Computed values

crystal	space group	system	theory	remark	net moment [μB/atom]
FeCoSi	-	slab model of the (010) surface, thickness of about 7 Å, with substitution of the outermost Co by Zr	r2SCAN meta-GGA	doubtful	0.79
Ba₂VS₄ (001)	#139	15.6 Å thin film	GGA-PBEsol	-	0.10
Fe3Pb2Ge	P-6m2	-	v2-sregTM	-	1.07
Ni₂Ge₃O₈ (110)	#12	14.6 Å thin film	GGA-PBEsol	-	0.31
GdMnO3	Pnma	(001) surface, 10.6 Å film	HSE12	not the ground state	2.20
LiTiSi2O6	C2/c	(001) surface, 9.9 Å film	GGA-PBEsol	-	0.00
Fe3Al	-	(10-10) film, about 9 Å thick ({10-10} on the underlying hexagonal axes)	GGA-PBEsol	-	1.53
EuTiO₃Cl	-	slab model of the (100) surface, thickness of about 9 Å, with substitution of the outermost O by S	r2SCAN meta-GGA	-	1.00
NaVF₄ (001)	#14	11.0 Å thin film	HISS	-	0.33
MnRuNiGa	#216	-	DFT-LDA	-	0.96
perovskite GdVO₃ (100)	-	11.2 Å thin film	HSE06 hybrid DFT	not the ground state	1.80
NiCr₂S₄ (001)	#12	15.4 Å thin film	GGA-PBEsol	-	0.52
Ru2Co3	C2/m	(100) surface, 7.2 Å film	GGA-PBEsol	-	0.87
Pt₃Ni	#47	-	PBEsol+SOC	-	0.23
Ba₂VO₄ (001)	#139	6.6 Å thin film	r2SCAN meta-GGA	-	0.14
InCrO₂	#166	-	GGA-PBEsol	-	0.72
KLa₂MnO₅	#71	-	HSE06 hybrid DFT	-	0.44
SrMnNiAs₂ (100)	#119	8.0 Å thin film	DFT-LDA	-	0.39
TiCoNiGa (110)	#216	8.2 Å thin film	r2SCAN meta-GGA	-	0.26
Rh3Co4	R-3m	(11-20) surface, 6.5 Å film	r2SCAN meta-GGA	-	1.51
Fe4Pt5Ni4	I4/m	-	GGA-PBEsol	-	1.21
TiMn₂Ga₅	#139	-	GGA-PBEsol	-	0.59
FePt₄	#166	-	MS-PBEl	-	0.76
Co2PdNi	I-4m2	(100) surface, 7.3 Å film	HSE06 hybrid DFT	doubtful: the cells may be in different spin or electronic states, so their differences needn't come from the stated change	1.32
TbNi₂B₂C	#139	-	GGA-PBEsol	-	0.97
Pu₂BiSb	#123	-	BEEF-vdW	-	2.54
La3Co3Bi	P63/m	(0001) surface, 10.6 Å film	r2SCAN meta-GGA	-	0.41
CdNiF4	Cmmm	(100) surface, 10.4 Å film	PBEsol+U	-	0.33
Mo₂CoB₂	-	slab model of the (100) surface, thickness of about 11 Å, with substitution of the outermost Co by Fe	r2SCAN meta-GGA	-	0.17
Cs₂FeF₆ (112̄0)	#164	12.2 Å thin film	r2SCAN meta-GGA	-	0.44
RuRhCoAl (112̄0)	#156	6.8 Å thin film	HSE06 hybrid DFT	-	0.98
MnCoTe₂	#115	2D sheet, 1 monolayer	DFT-LDA	doubtful: the cells may be in different spin or electronic states, so their differences needn't come from the stated change	0.84